DFT results

compound  space group  theory  average imaginary part of the interband relative permittivity (800–2500 nm)
Ba4Zn3Si5  P-6m2  DFT-r2SCAN  13
Ga3PdTa2  No. 194  DFT-r2SCAN  39
ordered Hf0.25Zr0.75Zn  No. 123  DFT-r2SCAN  32
Al2MgBaSi  No. 44  DFT-r2SCAN  24
InZr4AsN2  No. 187  DFT-r2SCAN  34
Mo5VSi2  No. 115  DFT-r2SCAN  42
Co6HfP4  No. 187  DFT-r2SCAN  28
Ti2TaPb  P4/mmm  DFT-r2SCAN  30
GaTcTi2  No. 123  DFT-r2SCAN  28
Y2CoGe  Amm2  DFT-r2SCAN  25
PaPd6Tl  P4/mmm  DFT-r2SCAN  28
RhLa4Se2S  No. 10  r2SCAN+rVV10  14
VTi2Sc  No. 123  DFT-r2SCAN  29
ZrScY2As4  No. 10  DFT-r2SCAN  5.1
Al5Ag5Y2  No. 47  DFT-r2SCAN  19
HoIrGe  Pnma  DFT-r2SCAN  23